{"formula": "P21/c Hf0.5Zr0.5O2 with 12.5% of the cations replaced by Ti", "case": "clamped to the polar phase's (111) plane at -2% biaxial strain, in its own lowest orientation, one quasi-random Hf14Zr14Ti4O64 cell", "xc": "r²SCAN+rVV10", "remark": "the monoclinic phase is strongly distorted", "Bader charge of Ti (average) [e]": 2.36, "Bader charge of Hf (average) [e]": 2.72, "Bader charge of Zr (average) [e]": 2.68, "Bader charge of O (average) [e]": -1.33}